{"formula": "free-standing ZrO2 slab (parent phase: antipolar orthorhombic Pbca, orientation: (100), cation layers: 3)", "case": "indices defined for lattice constants 10.1, 5.3, 5.1 Å, nothing adsorbed", "xc": "r2SCAN+rVV10", "remark": "this method missed its lab check; it may have no barrier to the lower form; only metastable", "(d_1,2 − d_bulk)/d_bulk for cation planes numbered from the face with higher E_vac [%]": -1.9, "(d_2,3 − d_bulk)/d_bulk for cation planes numbered from the face with higher E_vac [%]": 0.1}
{"formula": "a free-standing (111) film of 5 cation layers cut from polar orthorhombic (Pca21) HfO2", "case": "polar axis c, 1×2 cell, with 1 × (OH⁻ added on the positive face and H⁺ added on the negative face) per 90 Å² cell", "xc": "r2SCAN+rVV10", "remark": "not checked against measurements", "relative change in interlayer spacing from the bulk value for cation layers 1 and 2 (layer 1 at the positive face of the polarisation) [%]": 0.5, "relative change in interlayer spacing from the bulk value for cation layers 2 and 3 (layer 1 at the positive face of the polarisation) [%]": 0.2, "relative change in interlayer spacing from the bulk value for cation layers 3 and 4 (layer 1 at the positive face of the polarisation) [%]": 0.3, "relative change in interlayer spacing from the bulk value for cation layers 4 and 5 (layer 1 at the positive face of the polarisation) [%]": -0.2}